DFT results

crystal & symmetry & theory & result \\
\hline
RuPtAl4 & R-3m, no. 166 & PET-OMAD-S (machine-learned potential) & heat of formation -0.54 eV/atom \\
AlHfNbO6 & P4_2nm, no. 102 & DFT-LDA & conduction-band effective mass 1.13 m_e \\